GGA-PBEsol run on TaMn2B4 (010) surface (Immm), film thickness 4.7 Å finished: surface energy = 3.8 J m⁻²
r²SCAN run on Li3BrI2 (010) surface (Imm2), film thickness 13.1 Å finished: surface energy = 0.2 J m⁻²
PET-OMAD-S (machine-learned potential) run on Ag2Te3 (010) surface (Immm), film thickness 8.7 Å finished: surface energy = 0.4 J m⁻²
GGA-PBEsol run on Mg2CdZn2Se5 (I-4m2), (100) surface, 4.1 Å film finished: surface energy = 0.4 J m⁻²
vdW-DF2 run on Sr2YSbO6 (11-20) surface (R-3), film thickness 5.9 Å (remark: doubtful: it includes the strain energy of another functional's geometry) finished: surface energy = 1.2 J m⁻²
r²SCAN run on CsGaBr4 (Pnma), (100) surface, 18.2 Å film finished: surface energy = 0.1 J m⁻²
HSE run on Hf2MoPd (110) surface (P4/mmm), film thickness 4.7 Å (remark: doubtful: it includes the strain energy of another functional's geometry) finished: surface energy = 2.1 J m⁻²
PET-OMat-S (machine-learned potential) run on Cu2AsCl (11-20) surface (P3m1), film thickness 8.3 Å finished: surface energy = 0.0 J m⁻²
EAM (force field) run on Ta8Pt (I4/mmm), (100) surface, 4.8 Å film finished: surface energy = 2.4 J m⁻²
PET-OMat-S (machine-learned potential) run on Ca3Pt2In3 (10-10) surface (P-62m), film thickness 19.1 Å finished: surface energy = 0.7 J m⁻²
GGA-PBEsol run on Np2Ni2In (100) surface (P4/mbm), film thickness 10.5 Å (remark: not the ground state) finished: surface energy = 1.6 J m⁻²
HISS run on KNaMoO2F4 (100) surface (P4/nmm), film thickness 6.0 Å (remark: doubtful: it includes the strain energy of another functional's geometry) finished: surface energy = 0.2 J m⁻²